Simulation summary

Crystal  Functional  Remark  ETS − EIS, with the adsorbed reactant as initial state [eV]
cyclo[CCCCHCHCH]* → CCHCHCHCC* on Mo(321)  rev-vdW-DF2  this method missed its lab check; the barrier may be too low, as DFT didn't follow the whole path  0.50
CHNH2* → NH2* + CH* on Ru(0001)  optB88-vdW//rev-vdW-DF2  the same calculation in rev-vdW-DF2 missed its lab check  0.89